hexagonal La2O3 in P-3m1, vacancy of O next to a vacancy of O, charge +1, spin 1/2, on the O site with 6 La at a mean 2.73 Å and the O site with 4 La at a mean 2.39 Å, about Cs symmetry, nucleus: La with 6 O at 2.33 to 2.74 Å, 6.94 Å from the atom with the most spin by HSE06 (remark: hardly checked against measurements for such a metal; the orbital term is left out, and may be large; the isotropic part lacks core polarization) => isotropic hyperfine constant a_iso of ¹³⁹La 82.1 MHz, lanthanum-139 axial hyperfine parameter b (with A∥ = a + 2b) 14.6 MHz